Calculated properties

Compound & Space group & Method & Volume magnetization μ0M [T] & Spin polarisation P(EF) [%] \\
\hline
VFePd2 & P4/mmm & r2SCAN meta-GGA & 0.16 & -85 \\